Simulation summary

With r2SCAN+rVV10, we obtain for Bi2Sc2Hf3S12 (C2/m, No. 12) a D_calc of 5.22 g/cm^3, a signed distance to the hull of all other phases (positive above) of 45 meV/atom and a cohesive energy (E_coh) of 5.22 eV atom⁻¹.
With PBE, we obtain for Y3Ir4Ga4 (Immm, No. 71) a D_calc of 10.51 g/cm^3, a signed distance to the hull of all other phases (positive above) of 53 meV/atom, a cohesive energy (E_coh) of 5.50 eV atom⁻¹ and a DOS at the Fermi level of 0.62 per eV per atom.
Calculations on Ti2NbInB4 (P3m1, No. 156) (spin-unpolarized) with PBE yield a D_calc of 6.24 g/cm^3, a cohesive energy (E_coh) of 6.40 eV atom⁻¹ and a DOS at the Fermi level of 0.25 per eV per atom.
With r2SCAN+rVV10, we obtain for ordered In0.5Al0.5S (I4/mcm, No. 140) a D_calc of 3.83 g/cm^3, a signed distance to the hull of all other phases (positive above) of -45 meV/atom and a cohesive energy (E_coh) of 4.15 eV atom⁻¹.
Calculations on K6Na5Al3H18 (Cmmm) with r2SCAN yield a D_calc of 1.42 g/cm^3, a signed distance to the hull of all other phases (positive above) of 73 meV/atom and a cohesive energy (E_coh) of 2.23 eV atom⁻¹.
Calculations on LiOs7Pd2 (P-6m2, No. 187) with PBE yield a D_calc of 17.93 g/cm^3, a signed distance to the hull of all other phases (positive above) of 66 meV/atom, a cohesive energy (E_coh) of 6.82 eV atom⁻¹ and a DOS at the Fermi level of 0.63 per eV per atom.
Calculations on LiMnVI6 (P312, No. 149) with r2SCAN+U+rVV10 yield a D_calc of 4.88 g/cm^3 and a signed distance to the hull of all other phases (positive above) of 2 meV/atom.
Calculations on K4Pt3Sb2 (P-3m1, No. 164) with r2SCAN+rVV10 yield a D_calc of 6.42 g/cm^3, a cohesive energy (E_coh) of 3.55 eV atom⁻¹ and a DOS at the Fermi level of 0.23 per eV per atom.
With r2SCAN, we obtain for SrMg2CrN4 (I-42m) a D_calc of 3.92 g/cm^3, a signed distance to the hull of all other phases (positive above) of 69 meV/atom and a cohesive energy (E_coh) of 4.36 eV atom⁻¹.
Calculations on Li5Mn4Ni3Sn4 (P-43m, No. 215) with r2SCAN yield a D_calc of 6.36 g/cm^3, a signed distance to the hull of all other phases (positive above) of 43 meV/atom, a cohesive energy (E_coh) of 3.26 eV atom⁻¹ and a DOS at the Fermi level of 0.17 per eV per atom.
With r2SCAN, we obtain for Gd3GaBr3 (Pm-3m) a D_calc of 6.46 g/cm^3, a signed distance to the hull of all other phases (positive above) of 23 meV/atom, a cohesive energy (E_coh) of 4.15 eV atom⁻¹ and a DOS at the Fermi level of 0.29 per eV per atom.
Calculations on orthorhombic GdAlO3 with r2SCAN yield a D_calc of 7.44 g/cm^3, a signed distance to the hull of all other phases (positive above) of -20 meV/atom and a cohesive energy (E_coh) of 6.81 eV atom⁻¹. When it is measured, the density is 7.44 g/cm³ (perovskite).